First-principles data

Compound, System, Functional, Remark, Result
bare Cu(111) surface, "reaction HfCp(NMe2)3 → C11H22HfN3* + H* (by C-H scission; HfCp(NMe2)3 = (cyclopentadienyl)tris(dimethylamido)hafnium) at a full inhibitor layer of diethyl sulfide (bound by Et2S → C4H9S* + ½ H2; 2.7 per nm²), less one molecule per cell,, simulation cell cross-section 1.48 nm²", r2SCAN+rVV10, an unconfirmed saddle, Bader charge of the reacting Cu atom at the transition state 0.06 e; Bader charge of the reacting C atom at the transition state 0.58 e; Bader charge of the reacting H atom at the transition state -0.27 e
"Cu2O(100) model of the Cu native oxide, with 5.6 bridging OH sites per nm²", "reaction Ru(EtCp)(NC4H4) → Ru(NC4H4)* + EtCp* (Ru(EtCp)(NC4H4) = (ethylcyclopentadienyl)(pyrrolyl)ruthenium), simulation cell cross-section 1.43 nm²", r2SCAN+rVV10, -, Bader charge of the reacting Cu atom at the transition state 0.69 e; Bader charge of the reacting O atom at the transition state -1.20 e; Bader charge of the reacting Ru atom at the transition state 0.70 e